DFT results

compound	symmetry	system	experiment	method	remark	result
Rh2O3(II)-type In₂O₃	-	(010)-oriented surface, 11.2 Å thick film	In2O3 (Ia-3): ionisation energy 8.15 eV	PBE	-	ionization potential 6.37 eV
BC₁₅	-	sheet, near configuration	-	WC	-	electron affinity χ 5.27 eV
CdInGaSe4	I-4	-	-	LDA	-	volume per atom 25.4 Å³ per atom
PbTiTe₃	R3m	sheet, 2-layer stack	-	LDA	-	vacuum work function 5.14 eV
Ta₂O₅	Cmmm	(100)-oriented surface, 3.9 Å thick film	-	MACE-MPA-0 (machine-learned potential)	-	γ_surf 0.54 J/m²
InGa₂Al₂N₅	Cm	carbon incorporated on the nitrogen sublattice (C_N) (site 5 of 5), 10% C-doped	-	optB88-vdW	doubtful: the moment doesn't fit the electron count, so bands are partly filled on this k-mesh	M_tot per cell 0.824 μ_B; maximum spin magnetic moment on a single atom 0.201 μ_B
CdHfAs₂O₈	I4̄m2	-	-	PBE	-	electron band mass 0.37 m₀
InGa3Se4	P3m1	neutral Se vacancy (site 2 of 4), 32-atom cell, from the pure elements	-	LDA	-	formation energy E_f 3.08 eV